amorphous InGaZnO4, Ga atom (bonded to 5 O at 1.86 to 2.27 Å), defect-free, quenched sample 7; r2SCAN with semicore states (remark: such values missed their lab check; a learned potential made the glass); ⁷¹Ga QCC (C_Q): 19.4 MHz